{"formula": "a-InZnO (In:Zn = 1:3)", "case": "O atom (bonded to 2 In and 2 Zn at 1.93 to 2.24 Å), undefected host, quenched structure no. 3", "xc": "DFT-r2SCAN", "remark": "such values missed their lab check; a learned potential made the glass", "C_Q (e²qQ/h) of ¹⁷O [MHz]": 1.57, "asymmetry parameter of the nuclear quadrupole interaction": 0.61}
{"formula": "N2H4(ads) → 2 NH2(ads) on Rh(111) with 4.0 preadsorbed Cl atoms per nm²", "case": "1.01 nm² surface supercell", "xc": "RPBE//rev-vdW-DF2", "remark": "any barrier to entering the layer is left out", "transition-state energy relative to the gas-phase reactant [eV]": -0.11}
{"formula": "amorphous In-Ga-Zn oxide (In:Ga:Zn = 2:1:1)", "case": "O atom (bonded to 1 In, 1 Ga and 1 Zn; 3.28 Å from the defect) at an O vacancy holding two H (charge +2; as one H on metal and a hydroxyl; the missing O was bonded to 3 In and 1 Zn; nearest metals Zn at 1.8 Å, In at 2.1 Å, In at 2.4 Å, In at 2.4 Å and Ga at 3.8 Å)", "xc": "HSE06 on r2SCAN geometries", "remark": "such values missed their lab check; a learned potential made the glass", "C_Q (e²qQ/h) of ¹⁷O [MHz]": 4.89}
{"formula": "activated complex of the insertion TiBr4(g) + SiCl2(g) → Ti(SiBrCl2)Br3(g)", "case": "singlet-state reaction", "xc": "ωB97X-D3(BJ)", "r_Ti–Br (breaking bond) [angstrom]": 2.62, "MBO of the breaking Ti–Br bond": 0.62, "forming Ti–Si bond length [angstrom]": 2.89, "Mayer bond order (MBO) of the Ti–Si bond being formed": 0.23, "forming Si–Br bond length [angstrom]": 2.46, "Mayer bond order (MBO) of the Si–Br bond being formed": 0.69}
{"formula": "the gas-phase dissociative ionization e⁻ + InMePh → InMe + Ph⁺ + 2 e⁻", "xc": "B2GP-PLYP-D3(BJ)//ωB97X-D3(BJ)", "remark": "not checked against measurements", "thermochemical threshold at 0 K [eV]": 9.74}
{"formula": "α-Ti", "case": "Zr_Ti–V_Ti pair, at the lowest point of the migration energy curve", "xc": "RPBE", "remark": "a rival form or path lies close; the same calculation in PBEsol missed its lab check", "lowest principal value of the force dipole tensor (positive when it dilates the crystal) [eV]": -3.0, "P_2, elastic dipole tensor eigenvalue with P_1 ≤ P_2 ≤ P_3 (positive for expansion) [eV]": -0.3, "largest eigenvalue of the defect force-dipole tensor (positive when the defect expands the lattice) [eV]": 1.3}
{"formula": "Pca2₁ Hf0.5Zr0.5O2 with 3.12% Mg on cation sites, compensated by vacancies on 1.56% of O sites", "case": "ε_xx = ε_yy = -3% referred to the polar phase's (111) plane, this phase's own lowest-energy orientation, one SQS realization, Zr16Hf15MgO63", "xc": "DFT (LDA)", "remark": "not checked against measurements", "pseudocubic short-axis length [angstrom]": 4.957, "pseudocubic lattice parameter b_pc, with a_pc ≤ b_pc ≤ c_pc [angstrom]": 4.981, "pseudocubic long-axis length [angstrom]": 5.121}
{"formula": "polar dissociation of an isolated ClCO molecule to CCl⁺ and O⁻ by electron impact", "xc": "r2SCAN-D4//ωB97X-D3(BJ)", "remark": "not checked against measurements", "thermochemical threshold at 0 K [eV]": 15.01}
{"formula": "initially bare α-quartz SiO2(0001), closed by siloxane bridges, after adsorbing 4.9 HF per nm²", "case": "removal of one surface atom as H2O(g), 1.44 nm² cell", "xc": "r2SCAN+rVV10", "remark": "not checked against measurements; a rebuilt layer, which a real surface needn't reach; an upper bound", "ΔE_rem (minimum over sites found, any ligands supplied by the surface) [eV]": 1.37}
{"formula": "reaction Ta(N(CH3)2)5* → Ta(CH3NCH2)(N(CH3)2)4* + H* on N-terminated ε-TaN(10-11)", "xc": "optB88-vdW//rev-vdW-DF2", "remark": "this method puts whole depositions too far uphill", "reaction energy relative to isolated adsorbed species, without coadsorbate interactions [eV]": -1.29}
{"formula": "gas-phase silylation Cu(acac)2 + Si2H6 → Cu(SiH3)(acac) + SiH3OC(CH3)(CHC(CH3)(O))", "case": "acac: acetylacetonate", "xc": "ωB97M-V//ωB97X-D3(BJ)", "Eckart tunnelling correction κ for the highest-energy TS at 100 °C": 1, "Eckart tunnelling correction κ for the highest-energy TS at 200 °C": 1, "Eckart tunnelling correction κ for the highest-energy TS at 300 °C": 1, "Eckart tunnelling correction κ for the highest-energy TS at 400 °C": 1}
{"formula": "adsorbate-free (111) surface of CoSi2 with Si/Co/Si as its top three atomic layers", "case": "Si atom (bonded to 2 N and 2 C) of intact adsorbed SiMe2(NMe2)2, coverage 0.91 × 10¹⁴ cm⁻²", "xc": "r2SCAN ΔSCF on r2SCAN+rVV10 geometries", "remark": "not checked against measurements", "initial-state part of the Si 2p3/2 shift (relative to Si bonded to 2 N and 2 C in gaseous SiMe2(NMe2)2, after adding the adsorbate-free surface's work function) [eV]": 3.66}
{"formula": "amorphous In-Ga-Zn oxide (In:Ga:Zn = 1:3:6)", "case": "O atom (neighbours Ga at 1.84 Å (which has 4 O), Ga at 1.90 Å (4 O), Zn at 2.12 Å (4 O)), defect-free, quenched sample 2, 1 eV broadening, energy scale calibrated to ZnO's measured peak", "xc": "LAK with a full core hole on r2SCAN geometries", "remark": "such values missed their lab check; a learned potential made the glass", "O K-edge absorption threshold (taken at a cross-section of 0.25 Mb) [eV]": 532.48, "O K-edge XAS centroid (528–548 eV) [eV]": 538.34, "X-ray energy at which the O K-edge absorption has its only peak [eV]": 534.5}
{"formula": "Al(CH3CH(CH2)CH3)2(CH3CH(CH3)O) adsorbed on Al-terminated Al3Ti(110)", "xc": "r2SCAN+rVV10//rev-vdW-DF2", "remark": "the same calculation in rev-vdW-DF2 missed its lab check; some starts fell apart, so it may be short-lived", "adsorption energy E_ads (negative = bound) [eV]": -2.08, "ΔE_f [Al(s), CH4(g), H2O(g), H2(g) reference] [eV]": 5.28}
{"formula": "wurtzite GaN doped with 33.3% Y on the cation sites", "case": "fully relaxed, single Ga32Y16N48 SQS", "xc": "DFT-r2SCAN", "remark": "not checked against measurements", "lattice parameter a [angstrom]": 3.405, "unit-cell dimension along the c axis [angstrom]": 5.314}
{"formula": "gaseous Ge(NEtMe)2", "xc": "PBE0-D3(BJ)", "Ge-N bond length (central atom to ligand) [angstrom]": 1.842, "IAO atomic charge at the Ge center [e]": 0.52, "net atomic charge of the central germanium atom by Bader partitioning [e]": 1.05}